{"formula": "cobalt carbodiimide", "sg": "P6_3/mmc", "xc": "r²SCAN+U", "net magnetic moment μ [Bohr magnetons per atom]": 0.00}
{"formula": "dihafnium nitride", "sg": "P4_2/mnm", "xc": "DFT-r2SCAN", "net magnetic moment μ [Bohr magnetons per atom]": 0.00}